| Crystal | Space group | System | Functional | Remark | Initial-state component of the tungsten 4f XPS chemical shift, referenced to the defect-free host [eV] |
|---|---|---|---|---|---|
| 2H-tungsten diselenide | - | N on the Se site complexed with a Se vacancy, 2H polytype, at the measured lattice, charge +1, atom: W with 1 N at 1.95 Å and 4 Se at 2.50 to 2.51 Å, 1.9 Å from the defect | r2SCAN ΔSCF | such values missed their lab check, which had only other elements | 0.73 |
| 2H-tungsten disulphide | No. 194 | N on the S site complexed with a S vacancy, 2H polytype, at the measured lattice, charge +1, atom: W with 1 N at 1.94 Å and 4 S at 2.37 to 2.38 Å, 1.9 Å from the defect | r2SCAN ΔSCF | such values missed their lab check, which had only other elements | 0.73 |